First-principles data

We ran HSE06 hybrid DFT on the O_As-Be_Ga associate in zinc blende gallium monoarsenide (remark: the host may rearrange around Be_Ga–O_As(-2); the host may rearrange around O_As(-1)) and found that its Eb (n-type limit, EF = Ec, energy released on pairing) is 0.19 eV.
When Ba on Hf's site next to Ba on Hf's site in monoclinic HfO2 (space group P21/c) is calculated with r2SCAN meta-GGA (remark: a lower state of Ba_Hf–Ba_Hf(+1) may be missing; the host may rearrange around Ba_Hf(+1); a lower state of Ba_Hf(+1) may be missing; the host may rearrange around Ba_Hf(0)), the Eb (Ba_Hf^× + Ba_Hf^• ⇌ (Ba_Hf-Ba_Hf)^•, energy released on pairing) is 1.85 eV.
We ran r2SCAN meta-GGA on the In_Ga-As_N associate in α-gallium mononitride and found that its Eb (As_N^• + In_Ga^× ⇌ (As_N-In_Ga)^•, energy released on pairing) is -0.19 eV and its Eb (As_N^× + In_Ga^× ⇌ (As_N-In_Ga)^×, energy released on pairing) is -0.25 eV.
We ran HSE06 hybrid DFT on the Zr_Si-S_O associate in alpha-quartz silicon(IV) oxide (space group P3_221) and found that its Eb (EF = Ev + Eg/2, energy released on pairing) is 0.14 eV and its Eb (neutral defects, energy released on pairing) is 0.14 eV.
When the V_P-Si_Ga associate in zinc blende gallium monophosphide (space group F-43m) is calculated with r2SCAN meta-GGA (remark: Si_Ga–v_P can rearrange into a lower defect; v_P can rearrange into a lower defect), the Eb (Si_Ga^• + V_P^• ⇌ (Si_Ga-V_P)^••, energy released on pairing) is -0.23 eV, the Eb (Si_Ga^• + V_P′ ⇌ (Si_Ga-V_P)^×, energy released on pairing) is 0.38 eV and the Eb (Si_Ga^• + V_P′′ ⇌ (Si_Ga-V_P)′, energy released on pairing) is 0.95 eV.
We ran PBE0 on the Zr_Ga-S_O associate in β-gallium sesquioxide and found that its Eb (S_O^•• + Zr_Ga^• ⇌ (S_O-Zr_Ga)^•••, energy released on pairing) is -1.09 eV and its Eb (S_O^× + Zr_Ga^• ⇌ (S_O-Zr_Ga)^•, energy released on pairing) is -0.57 eV.
When the V_Ge-C_Si associate in zinc blende Si0.5Ge0.5 (an ordered alloy) is calculated with r2SCAN meta-GGA (remark: C_Si–v_Ge(-2) can rearrange into a lower defect; C_Si(0) can rearrange into a lower defect; v_Ge(-2) can rearrange into a lower defect), the Eb (C_Si^× + V_Ge′′ ⇌ (C_Si-V_Ge)′′, energy released on pairing) is 0.37 eV.
We ran r2SCAN meta-GGA on the V_O-Na_Cu associate in cuprite red copper oxide and found that its Eb (Na_Cu^× + V_O^× ⇌ (Na_Cu-V_O)^×, energy released on pairing) is -0.37 eV.
We ran HSE06 hybrid DFT on the V_O-V_O associate in wurtzite zinc monoxide and found that its Eb (V_O^× + V_O^•• ⇌ (V_O-V_O)^••, energy released on pairing) is 0.28 eV and its Eb (V_O^× + V_O^× ⇌ (V_O-V_O)^×, energy released on pairing) is -0.05 eV.
We ran HSE06 hybrid DFT on the B_Si-Al_Si associate in hafnium(IV) silicate (space group I4_1/amd) (remark: the host may rearrange around Al_Si–B_Si(+1); Al_Si–B_Si can rearrange into a lower defect) and found that its Eb (p-type limit, EF = Ev, energy released on pairing) is 0.34 eV.
We ran HSE06 hybrid DFT on Ge on Si's site next to Ge on Si's site in beta-Si3N4 (space group P63/m) (remark: Ge_Si–Ge_Si(-4) has rearranged away from the named sites; Ge_Si–Ge_Si(-4) may not be converged; some electrons of Ge_Si–Ge_Si(-4) may be the host's own) and found that its Eb (Ge_Si′′ + Ge_Si′′ ⇌ (Ge_Si-Ge_Si)′′′′, energy released on pairing) is -1.47 eV.
We ran PBE0 on Zn on Ga's site next to a vacancy of In in InGaZnO4 (space group P2/m) (an ordered alloy) (remark: Zn_Ga–v_In(0) can rearrange into a lower defect; the host may rearrange around Zn_Ga–v_In(0); Zn_Ga–v_In can rearrange into a lower defect; the host may rearrange around v_In(0)) and found that its Eb (Zn_Ga^× + V_In^× ⇌ (Zn_Ga-V_In)^×, energy released on pairing) is 0.71 eV.
We ran HSE06 hybrid DFT on the W_Hf-Mg_Hf associate in ordered Hf0.5Zr0.5O2 (space group Pc) (an ordered alloy) (remark: the host may rearrange around Mg_Hf–W_Hf(+2); the host may rearrange around Mg_Hf(0)) and found that its Eb (Mg_Hf^× + W_Hf^•• ⇌ (Mg_Hf-W_Hf)^••, energy released on pairing) is 0.37 eV.
When the H_i-C_As associate in zinc blende aluminium arsenide is calculated with HSE06 hybrid DFT, the Eb (p-type limit, EF = Ev, energy released on pairing) is 1.22 eV, the Eb (EF = Ev + Eg/2, energy released on pairing) is 1.20 eV, the Eb (n-type limit, EF = Ec, energy released on pairing) is -0.02 eV and the Eb (neutral defects, energy released on pairing) is 2.82 eV.
We ran HSE06 hybrid DFT on the Se_Si-Ga_Si associate in diamond cubic elemental silicon (space group Fd-3m) and found that its Eb (p-type limit, EF = Ev, energy released on pairing) is 1.43 eV, its Eb (EF = Ev + Eg/2, energy released on pairing) is 1.40 eV, its Eb (n-type limit, EF = Ec, energy released on pairing) is 0.77 eV and its Eb (neutral defects, energy released on pairing) is 1.91 eV.
When the Zn_Sn-N_O associate in rutile tin(IV) oxide is calculated with HSE06 hybrid DFT (remark: N_O–Zn_Sn(+5) may not be converged; N_O(+5) can rearrange into a lower defect; N_O(+5) may not be converged; the host may rearrange around N_O(+5); the host may rearrange around Zn_Sn(+2)), the Eb (p-type limit, EF = Ev, energy released on pairing) is 4.60 eV.
We ran PBE0 on Ca on Y's site next to Ge on Y's site in cubic Y2O3 (space group Ia-3) (remark: some electrons of Ca_Y–Ge_Y(-4) may be the host's own; some electrons of Ge_Y(-3) may be the host's own) and found that its Eb (Ca_Y′ + Ge_Y′′′ ⇌ (Ca_Y-Ge_Y)′′′′, energy released on pairing) is -0.64 eV.
We ran HSE06 hybrid DFT on the H_i-N_O associate in alpha-aluminum(III) oxide and found that its Eb (N_O^• + H_i^• ⇌ (N_O-H_i)^••, energy released on pairing) is -0.06 eV, its Eb (N_O^× + H_i^• ⇌ (N_O-H_i)^•, energy released on pairing) is 0.40 eV, its Eb (N_O′ + H_i^• ⇌ (N_O-H_i)^×, energy released on pairing) is 2.36 eV and its Eb (N_O′ + H_i′ ⇌ (N_O-H_i)′′, energy released on pairing) is -0.42 eV.
When the P_Ge-In_Ge associate in diamond-cubic germanium (space group Fd-3m) is calculated with HSE06 hybrid DFT, the Eb (p-type limit, EF = Ev, energy released on pairing) is 0.70 eV, the Eb (EF = Ev + Eg/2, energy released on pairing) is 0.70 eV, the Eb (n-type limit, EF = Ec, energy released on pairing) is 0.70 eV and the Eb (neutral defects, energy released on pairing) is 1.45 eV.
We ran HSE06 hybrid DFT on the C_i-Al_Si associate in 4H-carborundum and found that its Eb (p-type limit, EF = Ev, energy released on pairing) is 1.49 eV, its Eb (EF = Ev + Eg/2, energy released on pairing) is 0.87 eV, its Eb (n-type limit, EF = Ec, energy released on pairing) is -0.54 eV and its Eb (neutral defects, energy released on pairing) is 2.28 eV.
When the Si_La-Ge_La associate in hexagonal lanthanum sesquioxide (space group P-3m1) is calculated with HSE06 hybrid DFT, the Eb (Fermi level at the host's own trapped hole's level, energy released on pairing) is -0.13 eV, the Eb (EF = Ev + Eg/2, energy released on pairing) is -0.13 eV and the Eb (neutral defects, energy released on pairing) is 2.65 eV.
We ran HSE06 hybrid DFT on S on N's site next to Y on Al's site in wurtzite AlN (space group P63mc) and found that its Eb (p-type limit, EF = Ev, energy released on pairing) is -0.43 eV, its Eb (EF = Ev + Eg/2, energy released on pairing) is -0.31 eV, its Eb (n-type limit, EF = Ec, energy released on pairing) is -0.08 eV and its Eb (neutral defects, energy released on pairing) is -0.08 eV.
We ran HSE06 hybrid DFT on the Si_C-Mg_C associate in cubic diamond (carbon) and found that its Eb (p-type limit, EF = Ev, energy released on pairing) is 1.24 eV, its Eb (EF = Ev + Eg/2, energy released on pairing) is 1.86 eV, its Eb (n-type limit, EF = Ec, energy released on pairing) is -1.62 eV and its Eb (neutral defects, energy released on pairing) is 2.41 eV.
We ran HSE06 hybrid DFT on the Ti_Mg-Li_Mg associate in magnesium monoxide (space group Fm-3m) and found that its Eb (Li_Mg′ + Ti_Mg^•• ⇌ (Li_Mg-Ti_Mg)^•, energy released on pairing) is 0.99 eV, its Eb (Li_Mg′ + Ti_Mg^• ⇌ (Li_Mg-Ti_Mg)^×, energy released on pairing) is 0.54 eV and its Eb (Li_Mg′ + Ti_Mg^× ⇌ (Li_Mg-Ti_Mg)′, energy released on pairing) is 0.08 eV.